Computed values

the gas-phase reaction SnH3(SMe) → SnH3 + SMe by a collision-limit estimate on CCSD(T)//PBE0-D3(BJ) (remark: not checked against measurements) => log10 of an upper bound on the high-pressure rate constant in s⁻¹ (200 °C) -13.6, log10 of an upper bound on the high-pressure rate constant in s⁻¹ (300 °C) -8.1, log10 of an upper bound on the high-pressure rate constant in s⁻¹ (400 °C) -4.3
gas-phase reaction CrI3 → CrI2 + I by a collision-limit estimate on ωB97M-V//PBE0-D3(BJ) (remark: not checked against measurements) => log10 of an upper bound on the high-pressure rate constant in s⁻¹ (200 °C) 3.2, log10 of an upper bound on the high-pressure rate constant in s⁻¹ (300 °C) 5.6, log10 of an upper bound on the high-pressure rate constant in s⁻¹ (400 °C) 7.2
gas-phase reaction WF5(NCO) → WF5 + NCO by a collision-limit estimate on ωB97M-V//PBE0-D3(BJ) (remark: not checked against measurements) => log10 of an upper bound on the high-pressure rate constant in s⁻¹ (200 °C) -17.7, log10 of an upper bound on the high-pressure rate constant in s⁻¹ (300 °C) -11.1, log10 of an upper bound on the high-pressure rate constant in s⁻¹ (400 °C) -6.5
gas-phase reaction SnMe3(SiH3) → SnMe2(SiH3) + Me by a collision-limit estimate on PBE0-D3(BJ) (remark: not checked against measurements) => log10 of an upper bound on the high-pressure rate constant in s⁻¹ (200 °C) -11.8, log10 of an upper bound on the high-pressure rate constant in s⁻¹ (300 °C) -6.5, log10 of an upper bound on the high-pressure rate constant in s⁻¹ (400 °C) -2.7
the gas-phase reaction Ba(OEt)2 → Ba(OEt) + OEt by a collision-limit estimate on r²SCAN-D4//PBE0-D3(BJ) (remark: not checked against measurements) => log10 of an upper bound on the high-pressure rate constant in s⁻¹ (200 °C) -22.2, log10 of an upper bound on the high-pressure rate constant in s⁻¹ (300 °C) -15.0, log10 of an upper bound on the high-pressure rate constant in s⁻¹ (400 °C) -10.0
the gas-phase reaction AlCl(NH2)2 → Al(NH2)2 + Cl by a collision-limit estimate on ωB97M(2)//PBE0-D3(BJ) (remark: not checked against measurements) => log10 of an upper bound on the high-pressure rate constant in s⁻¹ (200 °C) -39.1, log10 of an upper bound on the high-pressure rate constant in s⁻¹ (300 °C) -29.3, log10 of an upper bound on the high-pressure rate constant in s⁻¹ (400 °C) -22.5
gas-phase reaction Ti(nPr)4 → Ti(nPr)3 + nPr by a collision-limit estimate on ωB97M-V//PBE0-D3(BJ) (remark: not checked against measurements) => log10 of an upper bound on the high-pressure rate constant in s⁻¹ (200 °C) -7.1, log10 of an upper bound on the high-pressure rate constant in s⁻¹ (300 °C) -2.4, log10 of an upper bound on the high-pressure rate constant in s⁻¹ (400 °C) 0.9
gas-phase reaction SbH2(iPr) → SbH2 + iPr by a collision-limit estimate on CCSD(T)//PBE0-D3(BJ) (remark: not checked against measurements) => log10 of an upper bound on the high-pressure rate constant in s⁻¹ (200 °C) -5.2, log10 of an upper bound on the high-pressure rate constant in s⁻¹ (300 °C) -1.1, log10 of an upper bound on the high-pressure rate constant in s⁻¹ (400 °C) 1.8
gas-phase reaction InMe3(SMe2) → InMe3 + Me2S by a collision-limit estimate on r²SCAN-D4//PBE0-D3(BJ) (remark: not checked against measurements) => log10 of an upper bound on the high-pressure rate constant in s⁻¹ (200 °C) 11.4, log10 of an upper bound on the high-pressure rate constant in s⁻¹ (300 °C) 12.5
gas-phase reaction HfCp2Cl2 → HfCp2Cl + Cl by a collision-limit estimate on PBE0-D3(BJ) (remark: not checked against measurements) => log10 of an upper bound on the high-pressure rate constant in s⁻¹ (200 °C) -32.0, log10 of an upper bound on the high-pressure rate constant in s⁻¹ (300 °C) -23.5, log10 of an upper bound on the high-pressure rate constant in s⁻¹ (400 °C) -17.5
gas-phase reaction AlBr3(NMe3) → AlBr3 + NMe3 by a collision-limit estimate on ωB97M(2)//PBE0-D3(BJ) (remark: not checked against measurements) => log10 of an upper bound on the high-pressure rate constant in s⁻¹ (200 °C) -0.8, log10 of an upper bound on the high-pressure rate constant in s⁻¹ (300 °C) 2.6, log10 of an upper bound on the high-pressure rate constant in s⁻¹ (400 °C) 5.1
gas-phase reaction TiBr2 → TiBr + Br by a collision-limit estimate on PBE0-D3(BJ) (remark: not checked against measurements) => log10 of an upper bound on the high-pressure rate constant in s⁻¹ (200 °C) -29.6, log10 of an upper bound on the high-pressure rate constant in s⁻¹ (300 °C) -21.6, log10 of an upper bound on the high-pressure rate constant in s⁻¹ (400 °C) -15.9
gas-phase reaction ZnCl(SH) → ZnCl + SH by a collision-limit estimate on ωB97M(2)//PBE0-D3(BJ) (remark: not checked against measurements) => log10 of an upper bound on the high-pressure rate constant in s⁻¹ (200 °C) -21.6, log10 of an upper bound on the high-pressure rate constant in s⁻¹ (300 °C) -14.8, log10 of an upper bound on the high-pressure rate constant in s⁻¹ (400 °C) -10.1
gas-phase reaction Zr(NMe2)3(acac) → Zr(NMe2)3 + acac, acac: acetylacetonato by a collision-limit estimate on r²SCAN-D4//PBE0-D3(BJ) (remark: not checked against measurements) => log10 of an upper bound on the high-pressure rate constant in s⁻¹ (200 °C) -32.9, log10 of an upper bound on the high-pressure rate constant in s⁻¹ (300 °C) -23.5, log10 of an upper bound on the high-pressure rate constant in s⁻¹ (400 °C) -16.9
gas-phase reaction Ir(hfac)(chd) → Ir(hfac) + chd, chd: 1,3-cyclohexadiene, hfac: hexafluoroacetylacetonato by a collision-limit estimate on PBE0-D3(BJ) (remark: not checked against measurements) => log10 of an upper bound on the high-pressure rate constant in s⁻¹ (200 °C) -26.1, log10 of an upper bound on the high-pressure rate constant in s⁻¹ (300 °C) -18.0, log10 of an upper bound on the high-pressure rate constant in s⁻¹ (400 °C) -12.3
the gas-phase reaction PdCp2 → PdCp + Cp by a collision-limit estimate on ωB97M(2)//PBE0-D3(BJ) (remark: not checked against measurements; a ground state's spin is unsure; a structure keeps a stray imaginary mode) => log10 of an upper bound on the high-pressure rate constant in s⁻¹ (200 °C) -9.3, log10 of an upper bound on the high-pressure rate constant in s⁻¹ (300 °C) -4.2, log10 of an upper bound on the high-pressure rate constant in s⁻¹ (400 °C) -0.6
gas-phase reaction BiCl2(NiPr2) → BiCl2 + NiPr2 by a collision-limit estimate on r²SCAN-D4//PBE0-D3(BJ) (remark: not checked against measurements) => log10 of an upper bound on the high-pressure rate constant in s⁻¹ (200 °C) 1.8, log10 of an upper bound on the high-pressure rate constant in s⁻¹ (300 °C) 4.9, log10 of an upper bound on the high-pressure rate constant in s⁻¹ (400 °C) 7.1
gas-phase reaction Pt(CO)4 → Pt(CO)3 + CO by a collision-limit estimate on PBE0-D3(BJ) (remark: not checked against measurements) => log10 of an upper bound on the high-pressure rate constant in s⁻¹ (200 °C) 11.1, log10 of an upper bound on the high-pressure rate constant in s⁻¹ (300 °C) 12.3
gas-phase reaction AlHMe2 → AlMe2 + H by a collision-limit estimate on CCSD(T)//PBE0-D3(BJ) (remark: not checked against measurements) => log10 of an upper bound on the high-pressure rate constant in s⁻¹ (200 °C) -23.0, log10 of an upper bound on the high-pressure rate constant in s⁻¹ (300 °C) -16.1, log10 of an upper bound on the high-pressure rate constant in s⁻¹ (400 °C) -11.3
gas-phase reaction [GaHCl2]2 → 2 GaHCl2 by a collision-limit estimate on PBE0-D3(BJ) (remark: not checked against measurements) => log10 of an upper bound on the high-pressure rate constant in s⁻¹ (200 °C) 7.4, log10 of an upper bound on the high-pressure rate constant in s⁻¹ (300 °C) 9.3, log10 of an upper bound on the high-pressure rate constant in s⁻¹ (400 °C) 10.6
the gas-phase reaction SbH2(NEt2) → SbH2 + NEt2 by a collision-limit estimate on CCSD(T)//PBE0-D3(BJ) (remark: not checked against measurements) => log10 of an upper bound on the high-pressure rate constant in s⁻¹ (200 °C) -3.7, log10 of an upper bound on the high-pressure rate constant in s⁻¹ (300 °C) 0.2, log10 of an upper bound on the high-pressure rate constant in s⁻¹ (400 °C) 2.9
gas-phase reaction TeCl(NHMe) → TeCl + NHMe by a collision-limit estimate on CCSD(T)//PBE0-D3(BJ) (remark: not checked against measurements; spin-orbit coupling is treated only roughly) => log10 of an upper bound on the high-pressure rate constant in s⁻¹ (200 °C) -6.0, log10 of an upper bound on the high-pressure rate constant in s⁻¹ (300 °C) -1.8, log10 of an upper bound on the high-pressure rate constant in s⁻¹ (400 °C) 1.1
gas-phase reaction Bi(OH)3 → Bi(OH)2 + OH by a collision-limit estimate on r²SCAN-D4//PBE0-D3(BJ) (remark: not checked against measurements) => log10 of an upper bound on the high-pressure rate constant in s⁻¹ (200 °C) -17.6, log10 of an upper bound on the high-pressure rate constant in s⁻¹ (300 °C) -11.3, log10 of an upper bound on the high-pressure rate constant in s⁻¹ (400 °C) -7.0
gas-phase reaction PMe2Ph → PMe2 + Ph by a collision-limit estimate on CCSD(T)//PBE0-D3(BJ) (remark: not checked against measurements) => log10 of an upper bound on the high-pressure rate constant in s⁻¹ (200 °C) -19.4, log10 of an upper bound on the high-pressure rate constant in s⁻¹ (300 °C) -12.7, log10 of an upper bound on the high-pressure rate constant in s⁻¹ (400 °C) -7.9